Simulation summary

Zn2SiO4 in non-crystalline form, reaction Si-O + NH3 → Si-NH2 + H-O of one molecule with one Si-O bond, for a representative 1.64 Å bond between the Si under attack (bound to 4 O) and the leaving-group O (bound to 1 Si and 2 Zn, at 121° and 125° to the bond); r2SCAN on r2SCAN+rVV10 geometries (remark: barely checked against measurements; a learned potential made the glass; other bonds change too; probably about 0.2 eV too low, to judge by coupled cluster on molecules; the search is unsure in glasses with a metal; the highest of 2 saddles; includes the molecule's move from another atom, where it may react more easily; a higher saddle may lie on the way); ΔE‡ relative to the molecule's lowest minimum beside the bond: 1.35 eV